Calculated properties

GaAl3P4 (space group P-43m), interstitial Si, an ordered alloy
functional: DD-RSH-CAM
remark: a lower state may be missing; the guest may have taken a host atom's site; this method missed its lab check
transition level ε(+2/+4) measured from the VBM: 0.74 eV
transition level ε(+2/+4) measured down from the CBM: 1.72 eV

α-CaF₂, F self-interstitial (Fᵢ), net magnetization 1 μB (q = 0), 0 μB (q = -1)
functional: DFT-r2SCAN
remark: this method missed its lab check
transition level ε(-1/0) measured from the VBM: 1.02 eV
transition level ε(-1/0) measured down from the CBM: 7.01 eV

cubic SrTiO3 (space group Pm-3m), vanadium (V, which isn't a vacancy) on Sr's site
functional: DFT-HSE06
remark: less sure for a partly filled d or f shell; the host's gap is unsure; this method missed its lab check
transition level ε(+2/+3) measured from the VBM: 1.46 eV
transition level ε(+2/+3) measured down from the CBM: 1.87 eV
transition level ε(+1/+2) measured from the VBM: 1.81 eV
transition level ε(+1/+2) measured down from the CBM: 1.52 eV
transition level ε(0/+1) measured from the VBM: 2.85 eV
transition level ε(0/+1) measured down from the CBM: 0.49 eV

ZnTe, substitutional Bi on the Zn site (Bi_Zn), charge-state-specific ground-state geometry
functional: DD-r2SCAN
remark: not checked against measurements
transition level ε(-1/0) measured from the VBM: 1.89 eV
pressure coefficient of ε(0/-1) − E_V: 15 meV/GPa
shift per unit pressure of the (0/-1) trap depth measured from the conduction band edge, E_C − E_T: 90 meV/GPa

quartz (SiO₂) (space group #154), substitutional S on the O site neighboring substitutional Zr on the Si site (S_O–Zr_Si), net magnetization 0 μB (q = 0), 1 μB (q = -1)
functional: DFT-HSE06
transition level ε(-1/0) measured from the VBM: 7.06 eV
transition level ε(-1/0) measured down from the CBM: 0.77 eV

alpha-SnO (space group #129), substitutional B on the Sn site (B_Sn)
functional: DD-RSH-CAM + a hydrogenic model with r2SCAN's band mass
remark: an unsure finite-size correction; the host's gap may be too wide; this method missed its lab check
transition level ε(0/+1) measured from the VBM: 0.55 eV

InGaZnO₄ (space group #10), substitutional Sn on the Ga site neighboring a Ga monovacancy (Sn_Ga–V_Ga), no cation disorder, net spin moment 1 μB in charge state +1 and 2 μB in charge state 0, charge state +1 being a metastable configuration
functional: DFT-HSE06
remark: may be a broken-symmetry spin state; one charge is never the lowest (negative U); the spin is unsure
transition level ε(0/+1) measured from the VBM: 0.65 eV
transition level ε(0/+1) measured down from the CBM: 2.37 eV

C on N's site beside a vacancy of N in free-standing monolayer h-BN
functional: r2SCAN+rVV10+SOC
remark: such values missed their lab check
transition level ε(0/+1) measured from the VBM: 0.12 eV
defect level ε(+1/0) with respect to the vacuum level: -5.92 eV
transition level ε(-1/0) measured from the VBM: 4.20 eV
defect level ε(0/-1) with respect to the vacuum level: -1.85 eV